| Formula | Symmetry | System | Theory | Remark | Result |
|---|---|---|---|---|---|
| Hf3Ti3N4 | R32 | - | PET-OMat-S (machine-learned potential) | - | heat of formation -1.5 eV per atom |
| SrPbTi2O6 | Amm2 | -1% biaxial strain in the (001) plane | PBE | - | hole effective mass (harmonic mean over directions) 0.703 m0 |
| tetragonal GeO2 | - | - | PBE | - | minimum optical phonon frequency ω_min at the Γ point (imaginary modes negative) 151.1 cm-1 |
| VAl2 | P6/mmm | - | LDA | without LO-TO splitting | highest optical phonon frequency at Γ 422 cm-1 |